Computed values

Within r²SCAN+rVV10, amorphous Se0.82Ge0.18 (remark: a learned potential made the glass; this method failed its lab check; its conductivities tend to be low) is found to have a Allen-Feldman thermal conductivity at 300 K of 0.132 W/(m K) and a thermal diffusivity at 300 K of 0.104 mm²/s.